When Mg<sub>4</sub>MoTeO<sub>10</sub> (space group Amm2) is calculated with DFT-PBEsol (remark: doubtful: the cell and its end members may not have kept one structure), the alloy formation enthalpy from the Cmcm parent compounds Mg<sub>2</sub>TeO<sub>5</sub> and Mg<sub>2</sub>MoO<sub>5</sub> is 3.503 meV atom⁻¹.